First-principles data

the tantalum sulfide Ta2S5 (Pbam) was studied in DFT-PBEsol (remark: doubtful), where its static ε_r equals 30.7.
the lanthanum lutetium oxide LaLuO3 (P3m1) was studied in DFT-PBEsol, where its static ε_r equals 21.2. In the lab, LaLuO3 (perovskite, Pnma) shows a static permittivity of 22 (single crystal).